Task: estimate the DFT (r2SCAN) result for Sb in place of Si at the interface of NiSi(010) on Si(001) (1.69×10¹⁴ per cm²) (remark: an idealized interface; this method failed its lab check).
Answer: Schottky barrier height change for electrons relative to the clean interface -0.22 eV

Q: What does r²SCAN+rVV10 give for a β-MoTe2(001)/rhombohedral germanium telluride (11-20) junction (remark: this method failed a lab check: work of separation)?
A: The ideal work of separation is 0.29 J/m2.

Q: What does r²SCAN+rVV10 with HSE06 band edges give for the hexagonal cadmium sulfide (11-20)/tantalum pentoxide (111) interface?
A: The hole barrier from CdS into Ta2O5 is 1.42 eV and the electron barrier from Ta2O5 into CdS is -1.07 eV.

Q: What does r²SCAN+rVV10 with HSE06 band edges give for the zinc thiogallate (100)/orthorhombic bismuth vanadate (010) interface?
A: The hole barrier from ZnGa2S4 into BiVO4 is 1.38 eV and the electron barrier from BiVO4 into ZnGa2S4 is 1.40 eV.

Task: estimate the r²SCAN with HSE06 band edges result for crystalline HfWC2 on top of hafnium silicate, with 7 O/nm² at the interface (remark: a learned potential made the glass; doubtful).
Answer: p-type Schottky barrier 4.12 eV

Task: estimate the r²SCAN with HSE06 band edges result for zinc oxide (10-10) covered by LaRh2 (remark: this method failed its lab check).
Answer: n-type Schottky barrier -0.41 eV and p-type Schottky barrier 2.91 eV

Task: estimate the r²SCAN with HSE06 band edges result for silicon(110) covered by Ni2Ga3 (remark: this method failed its lab check).
Answer: n-type Schottky barrier 0.58 eV and p-type Schottky barrier 0.54 eV

Task: estimate the r²SCAN+rVV10 with HSE06 band edges result for the BaHfN2(001)/ruthenium diselenide (100) interface.
Answer: hole barrier from BaHfN2 into RuSe2 1.08 eV and electron barrier from RuSe2 into BaHfN2 2.00 eV